DFT results

crystal & system & method & remark & ETS − EIS, with the reactants adsorbed separately as the initial state [eV] \\
\hline
the reaction hfac* + HI* → Hhfac* + I* on Ru(0001) & Hhfac: hexafluoroacetylacetone (enol), hfac: hexafluoroacetylacetonate & rev-vdW-DF2 & this method missed its lab check; a lower minimum lies just before the saddle; the top lies below the separated reactants or products & -0.27 \\
CH3C(CH2)(CH3)NH2* + O* -> CH3C(CH)(CH3)NH2* + OH* on Mo (110) & - & optB88-vdW//rev-vdW-DF2 & the same calculation in rev-vdW-DF2 missed its lab check & 1.46 \\
the reaction RhCl(PF3)2* + Al* → Rh(PF3)2* + AlCl* on Rh(211) & - & optB88-vdW//rev-vdW-DF2 & the same calculation in rev-vdW-DF2 missed its lab check; a bond is so stretched that an adsorbate may be little more than its pieces; the barrier may be far too high, as the path may not begin at the reactant's lowest pose; only an estimate, as no saddle converged & 0.36 \\